Calculated properties

When La2PtP2 (P63/mmc) is calculated with r2SCAN, the ε″ (interband, 0.5 eV) is 11, the ε″ (interband, 0.75 eV) is 6.5, the ε″ (interband, 1 eV) is 7.1, the ε″ (interband, 1.25 eV) is 11, the ε″ (interband, 1.5 eV) is 13 and the ε″ (interband, 2 eV) is 11.
We ran r2SCAN on Ti2VSi6 (C222) and found that its ratio of absorption cross-section to particle volume for a small sphere suspended in water at wavelengths of 400 to 700 nm is 9.8 μm²/μm³ and its ratio of absorption cross-section to particle volume for a small sphere suspended in water at wavelengths of 700 to 1350 nm is 5.5 μm²/μm³.
We ran r²SCAN+rVV10 on Ba2PdP2 (C2/m) and found that its elastic tensor component C11 is 96.5 GPa, its elastic tensor component C12 is 33.7 GPa, its elastic tensor component C13 is 44.5 GPa, its elastic tensor component C22 is 103 GPa, its elastic tensor component C23 is 37.7 GPa and its elastic tensor component C33 is 91.3 GPa.
When Sr2BN2I (P2_1/m) is calculated with r2SCAN, the Bader partial charge averaged over Sr sites is 1.56 e, the Bader partial charge averaged over B sites is 2.11 e, the Bader partial charge averaged over N sites is -2.20 e and the Bader partial charge averaged over I sites is -0.82 e.
We ran r2SCAN on PdAu2Zn2 (R-3m) and found that its Drude plasma frequency is 6.70 eV, its RMS Fermi velocity is 11.3 ×10⁵ m/s, its ρ·λ is 13.2 ×10⁻¹⁶ Ω m², its lowest free-carrier plasma energy is 5.01 eV, its ωp,max is 7.40 eV and its resistivity–mean free path product along the best axis is 11.1 ×10⁻¹⁶ Ω m².
We ran r2SCAN on YBiHgO4 (C2/m) and found that its electron effective mass mn* (density of states) is 2.3 m_0, its conduction-band effective DOS at 300 K is 8.9e+19 cm⁻³, its CB1–CB2 separation is 0.14 eV, its hole effective mass mp* is 1.6 m_0, its mh* (DOS) is 2.8 m_0 and its hole effective density of states (Nv) at 300 K is 1.2e+20 cm⁻³.
When NbMoGaC (P-3m1) is calculated with r2SCAN, the elastic tensor component C11 is 309 GPa, the elastic tensor component C12 is 105 GPa, the elastic tensor component C13 is 162 GPa, the elastic tensor component C33 is 293 GPa, the elastic tensor component C44 is 146 GPa and the elastic tensor component C14 is -6.6 GPa.
When CaSnGe (Cmcm) is calculated with r2SCAN, the average atomic basin volume of calcium from Bader analysis is 14.8 Å3, the average atomic basin volume of tin from Bader analysis is 33.1 Å3 and the average atomic basin volume of germanium from Bader analysis is 28.6 Å3.
When Sc6PdPt5 (Cmmm) is calculated with r2SCAN, the bulk resistivity times mean free path along the axis where the product is largest is 9.24 ×10⁻¹⁶ Ω m².
When low-temperature NaTiSi2O6 pyroxene is calculated with HSE06, the maximum magnitude of the atomic-sphere moment μ(Ti) is 0.69 Bohr magnetons.
We ran r²SCAN+U on Eu2Mo2O7 (R-3m) and found that its shear elastic modulus is 87.9 GPa, its modulus of elasticity is 227 GPa, its Poisson's ratio is 0.29, its crystallographic density Dx is 7.11 g/cm3, its bulk modulus B is 180 GPa and its elastic anisotropy index Aᵁ is 0.05.
When K3Ca2H7 (I4/mmm) is calculated with r2SCAN, the distance between the nearest calcium and hydrogen atoms is 2.21 angstrom and the distance between the nearest potassium and hydrogen atoms is 2.68 angstrom.
When Ni4Al3Si (P4/mmm) is calculated with r2SCAN, the R at λ = 450 nm is 49 %, the R at λ = 550 nm is 45 %, the R at λ = 633 nm is 37 % and the R at λ = 650 nm is 36 %.
When YSe3 (C2) is calculated with r²SCAN+rVV10, the elastic tensor component C44 is 13.2 GPa, the elastic tensor component C55 is 20.4 GPa, the elastic tensor component C66 is 5.6 GPa, the elastic tensor component C15 is -7.2 GPa, the elastic tensor component C25 is -5.9 GPa and the elastic tensor component C35 is -2.4 GPa.
We ran r2SCAN on Nb4Mo2C3As3 (C2/c) and found that its average atomic basin volume of niobium from Bader analysis is 12.4 Å3, its average atomic basin volume of molybdenum from Bader analysis is 13.0 Å3, its average atomic basin volume of carbon from Bader analysis is 11.2 Å3 and its average atomic basin volume of arsenic from Bader analysis is 19.7 Å3.
When CsTl3Br4 (Cmmm) is calculated with r²SCAN+rVV10, the energy spacing of the two uppermost valence bands is 0.33 eV.
We ran HSE06 on Cs2SrCoF6 (Fm-3m) and found that its calculated band gap is 5.1 eV.
When SrRhAgP (P4/nmm) is calculated with r2SCAN, the R at λ = 450 nm is 39 %, the R at λ = 550 nm is 44 %, the R at λ = 633 nm is 51 % and the R at λ = 650 nm is 55 %.
We ran r²SCAN+rVV10 on C38H12F10N4 (P-1) and found that its me* at 9° from the (010) plane normal is 0.77 m_0 and its effective mass of electrons at an angle of 5° to the crystallographic a axis is 7.6 m_0.
When Pb3CdF8 (Pm-3m) is calculated with r2SCAN, the volume per atom is 16 Å³/atom.
When Y8MgS4 (I4/m) is calculated with r²SCAN+rVV10, the real part of the relative permittivity at 633 nm is -0.13 and the imaginary part of the dielectric constant at a wavelength of 633 nm is 12.
When KLi2TiCl6 (P-1) is calculated with r²SCAN+U+rVV10 shifted to the HSE06 gap, the n(589 nm) at 33° from c is 1.70, the index of refraction at 589 nm along a principal axis tilted 61° from b is 1.72 and the refractive index for 589 nm light polarised at an angle of 29° to the a-axis is 1.73.
We ran r2SCAN on Sc3RuIn3Si2 (P-62m) and found that its formation energy per atom is -0.5 eV per atom.
We ran r²SCAN+rVV10 on Cs2KTlAs2 (Ibam) and found that its average atomic basin volume of cesium from Bader analysis is 42.4 Å3, its average atomic basin volume of potassium from Bader analysis is 21.5 Å3, its average atomic basin volume of thallium from Bader analysis is 26.6 Å3 and its average atomic basin volume of arsenic from Bader analysis is 43.1 Å3.